clean tungsten (110) surface, reaction SiH(NMe2)3 → Si(NMe2)3* + H* (SiH(NMe2)3 = tris(dimethylamino)silane) at a full inhibitor layer of aniline (bound by aniline → C6H6N* + ½ H2; 2.7 per nm²), less one molecule per cell,, 1.48 nm² supercell, gas pressure 10 Pa | transition-state theory on optB88-vdW//r2SCAN+rVV10 (remark: not checked against measurements; with estimated vibrations) | Arrhenius activation energy of the reaction from the adsorbed state (250 °C): 0.63 eV | log10 of the rate constant of the reaction from the adsorbed state in s⁻¹ (250 °C): 4.2 | log10 of the reverse rate constant in s⁻¹ (250 °C): 9.0 | log10 of the reaction probability per collision (250 °C): -3.8
Cl-covered m-HfO2(-111) (terminal: 2.3 nm⁻², bridging: 6.9 nm⁻²), reaction Mo(PhEt)2 → Mo(PhEt)* + PhEt (Mo(PhEt)2 = bis(ethylbenzene)molybdenum), 1.31 nm² supercell, gas pressure 10 Pa | transition-state theory on r2SCAN+rVV10 (remark: this method missed its lab check on sticking probabilities; a lower path may exist; a spin crossing wasn't calculated; an electron probably moves on adsorption; includes the strain of a crowded layer; the saddle may be that of another motion) | Arrhenius activation energy of the reaction from the adsorbed state (250 °C): 1.69 eV | log10 of the prefactor of the reaction from the adsorbed state in s⁻¹ (250 °C): 13.5 | log10 of the rate constant of the reaction from the adsorbed state in s⁻¹ (250 °C): -2.8
clean copper (111) surface, reaction Ru(EtCp)2 → C14H17Ru* + H* (by C-H scission; Ru(EtCp)2 = bis(ethylcyclopentadienyl)ruthenium) at a full inhibitor layer of 1,2,4-triazole (bound by triazole → C2H2N3* + ½ H2; 5.4 per nm²), 1.48 nm² supercell, gas pressure 10 Pa | transition-state theory on r2SCAN+rVV10 (remark: not checked against measurements; a lower path may exist; the inhibitors move aside, over an unknown barrier; with estimated vibrations) | Arrhenius activation energy of the reaction from the adsorbed state (250 °C): 1.73 eV | log10 of the prefactor of the reaction from the adsorbed state in s⁻¹ (250 °C): 13.9 | log10 of the rate constant of the reaction from the adsorbed state in s⁻¹ (250 °C): -2.8 | log10 of the reverse rate constant in s⁻¹ (250 °C): 4.8 | log10 of the reaction probability per collision (250 °C): -14.8
clean TiN(100) surface, reaction MoO2Cl2 → MoO2Cl* + Cl* at a full inhibitor layer of 1,2-ethanedithiol (bound by ethanedithiol → C2H5S2* + ½ H2; 3.4 per nm²), less one molecule per cell,, 1.78 nm² supercell, gas pressure 10 Pa | transition-state theory on rev-vdW-DF2//r2SCAN+rVV10 (remark: not checked against measurements; an unconfirmed saddle; the reference layer relaxed to a lower form; with estimated vibrations) | Arrhenius activation energy of the reaction from the adsorbed state (400 °C): 0.78 eV | log10 of the rate constant of the reaction from the adsorbed state in s⁻¹ (400 °C): 7.4 | log10 of the forward rate per site in s⁻¹, ignoring the reverse reaction (400 °C): 4.2
clean ruthenium (0001) surface, reaction Ru(EtCp)2 → C14H17Ru* + H* (by C-H scission; Ru(EtCp)2 = bis(ethylcyclopentadienyl)ruthenium) at a full inhibitor layer of (3-aminopropyl)triethoxysilane (bound by APTES → SiC9H22NO3* + ½ H2; 1.3 per nm²), 1.57 nm² supercell, gas pressure 10 Pa | transition-state theory on optB88-vdW//r2SCAN+rVV10 (remark: not checked against measurements; the inhibitors move aside, over an unknown barrier; with estimated vibrations) | Arrhenius activation energy of the reaction from the adsorbed state (250 °C): 0.65 eV | log10 of the rate constant of the reaction from the adsorbed state in s⁻¹ (250 °C): 6.5 | log10 of the reverse rate constant in s⁻¹ (250 °C): 4.8 | log10 of the reaction probability per collision (250 °C): -1.5